r2SCAN meta-GGA gives SrRuZnP2 in P4/nmm an E_form of -0.89 eV/atom.
rev-vdW-DF2 gives SiH2F2 in P-43m an E_form of -1.58 eV/atom.
HSEsol gives sodium zinc antimonide (NaZnSb) in P4/nmm an E_form of -0.38 eV/atom.
r2SCAN+rVV10 predicts that NaTl3Cl4 in I-43m has an E_form of -1.40 eV/atom.
In experiments on BaSO3 (P21/m), the formation enthalpy is -282.5 kcal/mol (298 K). DFT (PBE) gives barium sulfite (BaSO3) in P21/m an E_form of -2.17 eV/atom.
r2SCAN meta-GGA gives Na4Ni3ScO8 in C2/m an E_form of -1.79 eV/atom.
r2SCAN meta-GGA predicts that V2BeB6 in P6/mmm has an E_form of -0.45 eV/atom.
r2SCAN+D4 gives CH3NH3Br2 in P-1 an E_form of -0.37 eV/atom.
r2SCAN meta-GGA gives SrSbAs2 in C2/m an E_form of -0.69 eV/atom.
r2SCAN meta-GGA predicts that LaPaAl2 in Amm2 has an E_form of -0.12 eV/atom.
Experimentally, FeTiO3 (ilmenite, R-3) has a formation enthalpy of -1231.3 kJ/mol, or -2.5523 eV/atom (298 K). r2SCAN+U predicts that iron(II) titanate (FeTiO3) in P-1 has an E_form of -2.59 eV/atom.
DFT (PBE) gives Rb3La2H6 in P-3m1 an E_form of -0.28 eV/atom.
r2SCAN meta-GGA gives Zr2GaC in P63/mmc an E_form of -0.83 eV/atom.
r2SCAN meta-GGA predicts that Li2NiH4 in I4/mmm has an E_form of -0.29 eV/atom.
r2SCAN+rVV10 gives CsIBr in I4/mmm an E_form of -1.36 eV/atom.
r2SCAN+rVV10 gives Tl5ScO4 in C2/m an E_form of -1.40 eV/atom.
r2SCAN meta-GGA predicts that MoN2Br2 in C2/m has an E_form of -0.47 eV/atom.
r2SCAN meta-GGA gives Nb4TcSi3 in I4/mcm an E_form of -0.68 eV/atom.
r2SCAN meta-GGA predicts that Zr3Os3AlSi2 in P-62m has an E_form of -0.83 eV/atom.
r2SCAN+U gives CoAlCl5 in C2/c an E_form of -1.42 eV/atom.
r2SCAN+U predicts that MnAl2O5 in C2/m has an E_form of -2.70 eV/atom.
r2SCAN meta-GGA predicts that CuBS2 in P-4m2 has an E_form of -0.35 eV/atom.
In the lab, CuCN (phase not stated) shows a formation enthalpy of 96.2 kJ/mol (298 K). r2SCAN meta-GGA gives CuCN in P63mc an E_form of 0.42 eV/atom.
DFT (PBEsol) predicts that V3Sb2 in R-3m has an E_form of -0.18 eV/atom.